DFT (r2SCAN) gives a (112)-oriented surface of TiMo2Si [P4_2/mmc] an electron work function of 3.9 eV.
DFT (r2SCAN) gives a (110)-oriented surface of monoclinic Ni4B3 (without spin polarization) an electron work function of 5.0 eV.
DFT-PBEsol predicts that a (10-12)-oriented surface of NbMn2AlC2 [P6_3/mmc] has an electron work function of 4.1 eV.
DFT (r2SCAN) gives a (110)-oriented surface of Mo2O3 [P4/mbm] an electron work function of 5.6 eV.
DFT (r2SCAN) gives a (210)-oriented surface of VPd2 [Pnma] an electron work function of 4.5 eV.
DFT (r2SCAN) predicts that a (101)-oriented surface of Mo3Cr [P4/nmm] has an electron work function of 3.8 eV.
DFT (r2SCAN) predicts that a (010)-oriented surface of PdGeO4 [Cmmm] has an electron work function of 7.4 eV.
DFT (r2SCAN) gives the (102) surface of CaNi2Si2 [I4/mmm] (no spin) an electron work function of 3.5 eV.
DFT (r2SCAN) predicts that a (101)-oriented surface of NiTh5N4 [Cmcm] (without spin polarization) has an electron work function of 2.2 eV.
DFT (r2SCAN) gives a (102)-oriented surface of MnFe2Pd [Immm] an electron work function of 4.0 eV.
DFT (r2SCAN) gives a (001)-oriented surface of Rh6BeAl5 [P4/mmm] an electron work function of 4.5 eV.
DFT (r2SCAN) gives a (001)-oriented surface of Na3Fe2IrAs3 [Pmmn] an electron work function of 2.1 eV.
DFT-PBEsol gives a (120)-oriented surface of ordered NbAs0.5P0.5 [Pmn2_1] an electron work function of 4.2 eV.
DFT (r2SCAN) gives the (105) surface of MnPt2 [I4/mmm] an electron work function of 5.1 eV.
DFT (r2SCAN) predicts that a (10-12)-oriented surface of Ti2InN MAX phase has an electron work function of 3.5 eV.
r2SCAN+rVV10 predicts that a (11-1)-oriented surface of InSn3Sb [C2/m] has an electron work function of 4.4 eV.